Calculations on η-Hf3N2 [R-3m, no. 166] with r²SCAN yield a WF of the energetically favored termination of the easiest-to-form face at the N-rich end of the chemical potential range of 3.27 eV.